First-principles data

formula & space group & functional & remark & enthalpy of formation [eV atom⁻¹] \\
\hline
HfVSi & P4/nmm & LDA & doubtful: it includes the strain energy of another functional's geometry & -0.76 \\